First-principles data

| compound | system | theory | remark | result |
|---|---|---|---|---|
| indium gallium oxide (amorphous, 1 In per 5 Ga) | Ga atom (neighbours O at 1.84, 1.84, 1.85 and 1.90 Å; nearest metal Ga at 3.17 Å; 4.08 Å from the defect) at an O vacancy (charge +1; the missing O was bonded to 3 Ga; nearest metals Ga at 1.6 Å, Ga at 1.8 Å, Ga at 2.1 Å, Ga at 3.2 Å and Ga at 3.9 Å) | HSE06 on r2SCAN geometries | a learned potential made the glass; this form is never the stable one in HSE06 | local s spin magnetization inside the PAW sphere 0.003 electrons; p contribution to the atom's net spin in its projector augmented-wave (PAW) sphere 0.005 electrons; d-orbital spin population in the atom's PAW sphere 0.001 electrons |
| slab model of the tetragonal HfO2 (110) surface (P42/nmc, free-standing, 5 cation layers) | indices in the a, b, c = 3.6, 3.6, 5.2 Å setting, adsorbate-free, no symmetry breaking allowed | HSE06 on r2SCAN+rVV10 geometries | not checked against measurements; keeps its phase only while its symmetry is held; the k-mesh can miss a band edge | mean electron affinity χ of the two faces, referenced to the bulk conduction band minimum 2.77 eV |